DFT results

[r2SCAN meta-GGA] anatase TiO2 (I41/amd) with W at 3.12% of the Ti positions and a dopant density of 9.1 × 10²⁰ /cm³, periodic array of neutral dopants, at the undoped r2SCAN lattice, no spin-orbit coupling (remark: the same calculation in HSE06 missed its lab check): rigid-band optical mass m*_opt along c of the undoped crystal at matched electron density = 13.7 m₀, rigid-band optical mass m*_opt perpendicular to c of the undoped crystal at matched electron density = 0.760 m₀
[HSE06 on r2SCAN geometries] hydrogen-doped rutile GeO2 (P42/mnm), 2.08% O-site substitution, 1.5×10²¹ cm⁻³, periodic array of neutral dopants, at the undoped r2SCAN lattice, no spin-orbit coupling (remark: this method missed its lab check): rigid-band optical mass m*_opt along c of the undoped crystal at matched electron density = 0.408 m₀, rigid-band optical mass m*_opt perpendicular to c of the undoped crystal at matched electron density = 0.510 m₀
[TASK on r2SCAN+rVV10 geometries] γ-InSe (R3m) with 6.25 % of the In atoms substituted by Zn, i.e. 1.1×10²¹ Zn per cm³, bulk layered crystal, periodic array of neutral dopants, site beside 3 Se and 1 In (in its layer's lower half, along z), at the undoped r2SCAN+rVV10 lattice, site symmetry 3m, no spin-orbit coupling (remark: the same calculation in HSE06 missed its lab check; another form is close in energy, and other methods may prefer it): m_opt,c of the pristine host under rigid-band hole doping to the same carrier concentration = 0.356 m₀, optical effective mass perpendicular to the c axis of the undoped host in the rigid-band approximation at the same hole concentration = 1.32 m₀
[LAK on r2SCAN geometries] P-4m2 InAlP2 doped with 3.4×10^20 cm^-3 C on P sites (1.56% substitution), ordered alloy, periodic array of neutral dopants, at the undoped r2SCAN lattice, no spin-orbit coupling (remark: the same calculation in HSE06 missed its lab check): m_opt,c of the pristine host under rigid-band hole doping to the same carrier concentration = 0.749 m₀, optical effective mass perpendicular to the c axis of the undoped host in the rigid-band approximation at the same hole concentration = 0.591 m₀
[LAK on r2SCAN geometries] GaN:Cl (P6₃mc) with [Cl] = 6.1×10²⁰ cm⁻³ (1.39% of N sites), periodic array of neutral dopants, at the undoped r2SCAN lattice, no spin-orbit coupling (remark: the same calculation in HSE06 missed its lab check): rigid-band optical mass m*_opt along c of the undoped crystal at matched electron density = 0.427 m₀, rigid-band optical mass m*_opt perpendicular to c of the undoped crystal at matched electron density = 0.478 m₀
[LAK on r2SCAN+rVV10 geometries] MoS2 (2H polytype, P63/mmc) containing 7.7×10²⁰ Re atoms per cm³ on 4.17% of its Mo lattice sites, bulk layered crystal, periodic array of neutral dopants, at the undoped r2SCAN+rVV10 lattice, no spin-orbit coupling (remark: the same calculation in HSE06 missed its lab check): rigid-band optical mass m*_opt along c of the undoped crystal at matched electron density = 1.13 m₀, rigid-band optical mass m*_opt perpendicular to c of the undoped crystal at matched electron density = 0.622 m₀
[HSE06 on r2SCAN geometries] ZnO (P63mc) with Hf on 6.25% of the Zn sites (2.6×10²¹ cm⁻³), periodic array of neutral dopants, at the undoped r2SCAN lattice, site symmetry 3m, no spin-orbit coupling (remark: this method missed its lab check; another form is close in energy, and other methods may prefer it): rigid-band optical mass m*_opt along c of the undoped crystal at matched electron density = 0.639 m₀, rigid-band optical mass m*_opt perpendicular to c of the undoped crystal at matched electron density = 0.683 m₀
[r2SCAN meta-GGA] ZnO (P63mc) with As on 6.25% of the Zn sites (2.6×10²¹ cm⁻³), periodic array of neutral dopants, at the undoped r2SCAN lattice, site symmetry m, no spin-orbit coupling (remark: the same calculation in HSE06 missed its lab check): rigid-band optical mass m*_opt along c of the undoped crystal at matched electron density = 0.570 m₀, rigid-band optical mass m*_opt perpendicular to c of the undoped crystal at matched electron density = 0.592 m₀
[LAK on r2SCAN geometries] Zn2SnO4 (P4122) with Ce on 3.12% of the Zn sites (7.7×10²⁰ cm⁻³), periodic array of neutral dopants, site beside 4 O, at the undoped r2SCAN lattice, no spin-orbit coupling (remark: the same calculation in HSE06 missed its lab check; the relaxation didn't fully converge): rigid-band optical mass m*_opt along c of the undoped crystal at matched electron density = 0.403 m₀, rigid-band optical mass m*_opt perpendicular to c of the undoped crystal at matched electron density = 0.398 m₀
[r2SCAN on r2SCAN+rVV10 geometries] MoSe2 (2H polytype, P63/mmc) containing 3.2×10²⁰ I atoms per cm³ on 1% of its Se lattice sites, bulk layered crystal, periodic array of neutral dopants, at the undoped r2SCAN+rVV10 lattice, no spin-orbit coupling (remark: the same calculation in HSE06 missed its lab check): rigid-band optical mass m*_opt along c of the undoped crystal at matched electron density = 0.583 m₀, rigid-band optical mass m*_opt perpendicular to c of the undoped crystal at matched electron density = 0.670 m₀
[TASK on r2SCAN+rVV10 geometries] MoS2 (2H polytype, P63/mmc) containing 5.8×10²⁰ P atoms per cm³ on 1.56% of its S lattice sites, bulk layered crystal, periodic array of neutral dopants, at the undoped r2SCAN+rVV10 lattice, no spin-orbit coupling (remark: the same calculation in HSE06 missed its lab check): m_opt,c of the pristine host under rigid-band hole doping to the same carrier concentration = 1.05 m₀, optical effective mass perpendicular to the c axis of the undoped host in the rigid-band approximation at the same hole concentration = 0.727 m₀